Simulation summary

Within transition-state theory on optB88-vdW//r²SCAN+rVV10, the reaction O-H* + MoF6 → O-MoF5* + HF at a full inhibitor layer of (dimethylamino)trimethylsilane (bound by SiMe3(NMe2) + H* → SiC3H9* + C2H7N; 2.8 per nm²), less one molecule per cell, on amorphous SiO2 with 4.1 OH per nm² (1.45 nm² cell, gas at 10 Pa) (remark: not checked against measurements; one patch of a glass that a learned potential made; the slab has a lower form; with estimated vibrations) is found to have a log10(r_net / s⁻¹) per site at 250 °C, competing reactions neglected of -6.1, a log10(r_net / s⁻¹) per site at 400 °C, competing reactions neglected of -4.8 and a log10(r_net / s⁻¹) per site at 550 °C, competing reactions neglected of -3.9.

Within r²SCAN+rVV10, a surface Ru atom (bonded to 9 Ru; level with the surface's top heavy atom; one of 16 alike) of bare Ru(0001) surface is found to have a smallest bond length d(Ru–Ru) of 2.57 angstrom and a longest Ru–Ru bond of 2.70 angstrom.

the gas-phase dissociative ionization e⁻ + InMe(NEtMe) → InMe⁺ + NEtMe + 2 e⁻ was studied in CCSD(T)//ωB97X-D3(BJ) (remark: not checked against measurements), where its thermochemical onset at 0 K equals 8.51 eV.

the gas-phase dissociative ionization e⁻ + Al(dmae) → Al + dmae⁺ (rearranged) + 2 e⁻ (dmae: 2-dimethylaminoethoxo) was studied in B2GP-PLYP-D3(BJ)//ωB97X-D3(BJ) (remark: not checked against measurements), where its thermochemical onset at 0 K equals 10.10 eV.

Within r²SCAN with HSE06 band edges, Rh_Si in 3C-SiC (space group F-43m) (at the chemical-potential limit giving the lowest formation energy, Δμ(Rh) = -1.1 eV, Δμ(Si) = -0.59 eV (elemental references)) (remark: not checked against measurements) is found to have an energy of formation for net charge +1 with the electron chemical potential at the VBM of 3.09 eV, an energy of formation for net charge -1 with the electron chemical potential at the VBM of 7.28 eV and a defect formation energy with EF halfway between the VBM and CBM of 4.20 eV.

Within r2SCAN meta-GGA, interstitial O in amorphous InGaZnO4 of low density (5.24 g/cm³) (charge -2, as an oxide ion, with O bonded to Ga at 1.85 Å, Zn at 1.93 Å, In at 2.20 Å) (remark: a learned potential made the glass) is found to have a highest harmonic wavenumber of the defect with the host atoms frozen of 569 1/cm and a net Bader charge of that oxygen atom of -1.29 e.

HCOOH on clean W(110) (coverage 0.88 × 10¹⁴ cm⁻², molecular state) was studied in r²SCAN+rVV10 (remark: this method missed its lab check), where its adsorption energy (negative if bound) equals -2.10 eV.

Within PBE0-D3(BJ)/SMD//B3LYP-D4, the aqueous oxidation of the Si-Si bond of SiF-Si at a corner of a ten-atom cage cut from silicon and capped with H, as on a (111) face (a cluster model of silicon) by peracetic acid (multistep oxidation in 1 M etchant with 3 extra explicit solvent waters) (remark: this method missed its lab check; the change with temperature is unreliable) is found to have a base-10 logarithm of the per-bond Eyring rate in s⁻¹ at 80 °C and an etchant concentration of 1 mol L⁻¹ of 0.3.

Within r²SCAN + Boltzmann transport with a constant mean free path, CsCl-type AgLa (space group Pm-3m) (r2SCAN-relaxed structure) (remark: not checked against measurements; the lattice has imaginary phonons at 295 K in one or more functionals) is found to have a transverse orbital magnetoresistance Δρ/ρ at Bλ = 100 T nm (averaged over three axes) of 0.33 %, a transverse orbital magnetoresistance Δρ/ρ at Bλ = 1000 T nm (averaged over three axes) of 17 %, an ordinary (orbital) longitudinal magnetoresistance averaged over three axes at a field–mean-free-path product of 100 T nm of 0.097 % and an ordinary (orbital) longitudinal magnetoresistance averaged over three axes at a field–mean-free-path product of 1000 T nm of 2.9 %.

Within r²SCAN + Landauer transport, N at the Σ5 (001) twist grain boundary in bcc Mo (interstitial, 2.01 solute atoms per nm²) (remark: this method missed its lab check on pure metals' clean boundaries; may not be converged) is found to have a segregation-induced change in GB specific resistance of 0.22 fΩ m², an area-normalized resistance of 1.33 fΩ m², an average probability of electron reflection of 62.3 % and a Landauer conductance divided by cross-sectional area of 0.4664 ×10¹⁵ S/m².

A Ga atom (bonded to 4 O; 2.10 Å from the defect) at an O vacancy (charge +2; the missing O was bonded to 2 In, 1 Ga and 1 Zn; nearest metals Ga at 2.1 Å, In at 2.3 Å, Zn at 2.5 Å, In at 2.7 Å and Ga at 3.6 Å) in amorphous In-Ga-Zn oxide (In:Ga:Zn = 1:3:2) was studied in HSE06 on r²SCAN geometries (remark: such values missed their lab check; a learned potential made the glass; includes a lasting rearrangement of the glass), where its ⁷¹Ga quadrupole coupling constant (C_Q) equals 21.8 MHz.

a single Zn adatom on Si(111), with one CH3 on each top Si atom was studied in transition-state theory on rev-vdW-DF2 (remark: the same calculation in r2SCAN+rVV10 missed its lab check on barriers; the prefactor is assumed, and may be tenfold off; only a scale, as the barrier is under 3 kT), where its rate constant k_hop(25 °C) per path, easiest direction equals 5.3e+12 s⁻¹, its rate constant k_hop(100 °C) per path, easiest direction equals 6.9e+12 s⁻¹, its rate constant k_hop(250 °C) per path, easiest direction equals 1e+13 s⁻¹ and its rate constant k_hop(400 °C) per path, easiest direction equals 1.3e+13 s⁻¹.